{"compound": "ordered ZnS₀.₆Te₀.₄", "space_group": "C2", "system": "+2% uniaxial strain along [010]", "method": "DFT (PBEsol)", "direction-averaged hole mass mh (harmonic mean) [m_e]": 0.296, "E(ε) − E(0) [meV/atom]": 1.452, "uniaxial stress σ (positive in tension) [GPa]": 1.066}
{"compound": "Ag₂Ni₃", "space_group": "R3̄m", "method": "MACE-MPA-0 (machine-learned potential)", "average volume per atom [Å^3/atom]": 13.8}